When the surface reaction CCC_ads → C2_ads + C_ads over Mo(110) is calculated with harmonic transition-state theory on r²SCAN+rVV10//rev-vdW-DF2 (remark: the same calculation in rev-vdW-DF2 missed its lab check on barriers), the base-10 logarithm of the forward reaction rate constant in s⁻¹ at 200 °C is 3.7, the base-10 logarithm of the forward reaction rate constant in s⁻¹ at 300 °C is 5.4, the base-10 logarithm of the forward reaction rate constant in s⁻¹ at 400 °C is 6.5 and the common logarithm of the rate constant of the back reaction in s⁻¹ per site, at 300 °C and unit coverages is -2.4.
When Ru(PF2)(ads) → Ru(ads) + PF2(ads) on Ru(0001) is calculated with harmonic transition-state theory on r²SCAN+rVV10//rev-vdW-DF2 (remark: the same calculation in rev-vdW-DF2 missed its lab check on barriers; the saddle has no imaginary mode on a rigid slab), the base-10 logarithm of the forward reaction rate constant in s⁻¹ at 200 °C is 7.5, the base-10 logarithm of the forward reaction rate constant in s⁻¹ at 300 °C is 8.3, the base-10 logarithm of the forward reaction rate constant in s⁻¹ at 400 °C is 8.9 and the common logarithm of the rate constant of the back reaction in s⁻¹ per site, at 300 °C and unit coverages is 7.1.